DFT results

S in P-1, pressurized to 1 GPa by rev-vdW-DF2 -> median energy of the optical transitions 5.071 eV
PbSnO3 in R3c by r2SCAN -> median energy of the optical transitions 6.921 eV
SiO2 in P6322, under uniaxial strain of -1.6% in the [11-20] direction by TASK -> median energy of the optical transitions 17.25 eV
K2Zr2O5 in C2/m by r2SCAN -> median energy of the optical transitions 8.925 eV
Ba2CdSe2F2 in P-4m2, applied [100]–[001] shear of +3.6% by HSE06+BSE -> median energy of the optical transitions 6.055 eV
Sc6TeO12 in R-3, pressurized to 4 GPa by r2SCAN -> median energy of the optical transitions 8.757 eV
Sr2GeS3 in C2/c by r2SCAN -> median energy of the optical transitions 5.147 eV
Cs5AuO2Te in P4/mmm by r2SCAN -> median energy of the optical transitions 6.072 eV
GeH4 in C2/c by r²SCAN+rVV10 -> median energy of the optical transitions 5.482 eV, energy relative to the P212121 structure 160.0 meV/atom
LiNbCoAl in F-43m, under uniaxial strain of -2.4% in the [110] direction by mBJ -> median energy of the optical transitions 2.098 eV
CdSnO3 in R-3c, biaxial ε∥ = -2%, (0001) plane by r2SCAN -> median energy of the optical transitions 9.054 eV, energy relative to the unstrained cell 12.27 meV/atom, mean in-plane stress, positive in tension -7.820 GPa
2H-WTe2, pressurized to 4 GPa by r²SCAN+rVV10 -> median energy of the optical transitions 3.632 eV
P4Se2S3 in C2/c, on the lattice of As4Se2S3 by rev-vdW-DF2 -> median energy of the optical transitions 3.674 eV
CsICl6 in R-3 by WC -> median energy of the optical transitions 4.721 eV
BaSrAgSb in F-43m by LDA -> median energy of the optical transitions 0.888 eV
LuCuO3 in Pbcm by PBEsol -> median energy of the optical transitions 2.319 eV
Sr2ZnF6 in I4/mmm by PBEsol -> median energy of the optical transitions 12.60 eV, hole mass (harmonic mean over directions) 1.180 m_e
hexagonal BaF2 by EV93 -> median energy of the optical transitions 12.74 eV
CaMgGe in P-62m, +1.6% uniaxial strain along [0001] by SOGGA11 -> median energy of the optical transitions 2.222 eV, energy relative to the unstrained cell 1.249 meV/atom, uniaxial stress, positive in tension 1.248 GPa
AgSnTlS3 in Cmcm, biaxial ε∥ = +1.6%, (001) plane by r2SCAN -> median energy of the optical transitions 3.632 eV, energy relative to the unstrained cell 1.882 meV/atom, mean in-plane stress, positive in tension 0.826 GPa
ZrS2 in P63/mmc by MS-PBEl -> median energy of the optical transitions 4.923 eV
SrO in P63/mmc by HSE06+BSE -> median energy of the optical transitions 7.856 eV
CH6N3O4Re in P-1, pressurized to 6 GPa by rVV10 -> median energy of the optical transitions 7.111 eV
GeF4 in I-43m, pressurized to 2 GPa by AK13 -> median energy of the optical transitions 15.44 eV